Simulation summary

| formula | space group | case | theory | calculated smallest direct gap [eV] |
|---|---|---|---|---|
| cubic strontium fluoride | Fm-3m | - | HSE06 | 8.972 |
| tetragonal Sr2ZrSnO6 | I4/m | +2.25% (001) biaxial strain, out-of-plane dimension fixed | PBE0@PBE | 6.357 |